Simulation summary

cubic double perovskite Sr2CdWO6 (Fm-3m), at 2 GPa
functional: HSE06@PBE
theoretical minimum direct energy gap: 4.906 eV